Calculated properties

Calculations on carbon at the phosphorus position (C(P)) (site 1 of 5) in ordered In₀.₁₂₅Ga₀.₈₇₅P₀.₆₂₅As₀.₃₇₅ (space group No. 6) (1 in 10) with PET-MAD-S 1.6 (machine-learned potential) yield a ΔE_sub of 2.8 eV.

Calculations on tin at the phosphorus position (Sn(P)) in CsNaCuP (space group No. 11) (1 in 8) with PBEsol yield a ΔE_sub of 1.7 eV.

With r2SCAN, we obtain for titanium at the zirconium position (Ti(Zr)) in Hf₃Zr₃VBi₂ (space group No. 157) (1 in 9) a ΔE_sub of 0.6 eV.

Calculations on Ga substituting for B (3-fold site) in Ti3B4 (space group C2/m) (1 in 20) with r2SCAN+rVV10 (remark: doubtful: it includes the strain energy of another functional's geometry) yield a ΔE_sub of 3.4 eV.

With PBEsol, we obtain for V substituting for Ge (site 1 of 2) in GeS2 (space group Fdd2) (1 in 12) a ΔE_sub of -0.5 eV.

Calculations on gallium at the vanadium position (Ga(V)) in C15 TaV₂ (space group No. 227) (1 in 16) with PBEsol yield a ΔE_sub of -0.8 eV.

Calculations on Ge substituting for Ga (site 2 of 3) in InGa6As7 (space group Imm2) (1 in 12) with LDA (remark: doubtful: it includes the strain energy of another functional's geometry) yield a ΔE_sub of 1.2 eV.

With r2SCAN, we obtain for chromium at the silver position (Cr(Ag)) (site 1 of 2) in Ag₃PS₄ (space group No. 31) (1 in 12) a ΔE_sub of -0.1 eV.